| Compound | Symmetry | Method | Result |
|---|---|---|---|
| NiPt₄Au | #123 | r2SCAN | volume-normalised absorption cross-section of a small spherical particle in water over 400–700 nm 15 μm²/μm³; volume-normalised absorption cross-section of a small spherical particle in water over 700–1350 nm 2.6 μm²/μm³ |
| GeSeBr₂ | #52 | r2SCAN+rVV10 shifted to the HSE06 gap | direct optical absorption onset E_onset at 1 μm⁻¹ 3.22 eV; calculated onset–gap separation (E_onset − E_gap) 0.24 eV; direct optical absorption onset E_onset at 10 μm⁻¹ 3.52 eV; α_direct at λ = 589 nm 0.00 per μm; limiting efficiency of a 0.5-micrometre-thick solar cell based on the direct absorption spectrum 2.5 % |
| La5Au4Ga | P4/mmm | r2SCAN | ⟨q_Bader⟩(La) 1.44 e; ⟨q_Bader⟩(Au) -1.48 e; ⟨q_Bader⟩(Ga) -1.27 e |
| V₂W₅Mo | #55 | r2SCAN | 3d orbital population per V atom (occupied states) 3.9; band center ε_3d − E_F of occupied V states -1.76 eV; 5d orbital population per W atom (occupied states) 5.0; band center ε_5d − E_F of occupied W states -2.73 eV; 4d orbital population per Mo atom (occupied states) 5.3; band center ε_4d − E_F of occupied Mo states -2.52 eV |
| CaAgBi | #186 | GW (G₀W₀@HSE06) | calculated electronic band gap 0.13 eV |
| Rb₇Au₃O₂ | #139 | r2SCAN | energy separation ΔE to the next valence band 0.00 eV |
| CrV3O9 | C2/c | r2SCAN+U | elastic modulus c46 3.4 GPa |
| V₂AlB₆ | #191 | r2SCAN | distance between nearest boron atoms 1.72 Å; minimum aluminum–boron bond distance d_min 2.32 Å; minimum vanadium–boron bond distance d_min 2.32 Å |